Calculated properties

Formula; Space group; Case; Functional; Remark; Result
ordered SrSe₀.₅S₀.₅; P4/mmm; -; r2SCAN+D3(BJ); -; volume 28.8 Å³ per atom
fluorite-type Al₂Cu; Fm3̄m; (110)-oriented surface, 10.1 Å film; PBE+D4; -; work function 4.58 eV
Fe₃Ni₂; R3̄m; -; PET-OMat-S (machine-learned potential); without LO-TO splitting; highest zone-center phonon 256 cm⁻¹
ordered PtS₀.₅Se₁.₅; Pm; 2D form, 1 layer; r2SCAN+D3(BJ); doubtful; electron affinity 4.27 eV
PbCdSSe; P6₃mc; (101̄0)-oriented surface, 10.7 Å film; GGA-PBE; -; surface energy 0.13 J/m²
CdI2-type magnesium iodide; -; 2D form, 3 layers; rVV10; -; electron affinity 3.04 eV
ordered W₀.₂₅Mo₀.₇₅Te₂; P6̄m2; Sb on the Te site (site 2 of 4), 1 in 24; rVV10; -; substitution energy 1.03 eV
cobalt; Fm3̄m; (001)-oriented surface, 8.7 Å film; rev-vdW-DF2; -; magnetic moment 1.67 μB per atom
ScInAlN₃; P3m1; neutral Al vacancy defect, 24-atom cell; r²SCAN; doubtful: the moment doesn't fit the electron count, so bands are partly filled on this k-mesh; "calculated widest gap near the Fermi level 1.460 eV; calculated gap between filled and empty levels 0.000 eV"
Zr₂W₂C₃; R3m; vanadium on the W site (site 1 of 2), 1 in 8; r²SCAN; -; density of states within about 0.4 eV of the Fermi level 0.369 states/eV per atom
KAgCu₆O₄; R3̄m; -; GGA-PBEsol; doubtful; mean distance from K to its 2 nearest neighbours 2.427 Å
Al₂InGa₃Sb₆; Cm; (010)-oriented surface, 6.6 Å film; LAK; doubtful: it includes the strain energy of another functional's geometry; surface energy 0.60 J/m²
IrInBi; F4̄3m; -; DFT-LDA; -; lattice constant a 6.449 Å
Bi₂InSbS₂Te₄; -; Mg on the Bi site (site 2 of 2) in a sheet, 1 in 4; r2SCAN+rVV10; doubtful: it includes the strain energy of another functional's geometry; substitution energy -0.70 eV
TaWB₂; R3̄m; neutral W vacancy defect, 28-atom cell, from the pure elements; PET-MAD-S 1.6 (machine-learned potential); -; formation energy 4.38 eV
ordered Hf₀.₄Ti₀.₆C; R3̄m; W on the Ti site (site 2 of 2), 16.7% W; GGA-PBE; -; "lattice constant a 3.165 Å; lattice constant c 38.62 Å; mean distance from the doped site to its 6 nearest neighbours 2.200 Å; change in volume per atom 0.006 %"
ThCr2Si2-type SrCo2P2; I4/mmm; -; GGA-PBE; -; magnetic moment 0.13 μB per atom
WSSe; -; neutral W vacancy defect in a sheet, 36-atom cell; HSE06@PBE; doubtful; calculated widest gap near the Fermi level 0.780 eV
monoclinic InGaO₃; -; Zn on the Ga site, 1 in 6; GGA-PBE; -; substitution energy 2.89 eV
yttrium monobromide; P3̄m1; 2D form, 3 layers; r2SCAN+D3(BJ); -; cleavage energy 0.24 J/m²
Zn3Hg3S4Se2; P1; -; PET-OMAD-S (machine-learned potential); -; bulk modulus 63 GPa
TiNbCN; R3m; neutral N vacancy defect, 28-atom cell, from the pure elements; PET-MAD-S 1.6 (machine-learned potential); -; formation energy 2.09 eV
BiSbSe₂Te; R3m; neutral Te vacancy defect, 35-atom cell; PBE+D3(BJ); -; "mean outward shift of the defect site's first shell of neighbours -0.136 Å; largest shift of a host atom 0.383 Å"
Bi₄Sb₄SeS₃Te₈; -; 2D form; SevenNet-0+D3(BJ) (machine-learned potential); -; formation energy -0.17 eV per atom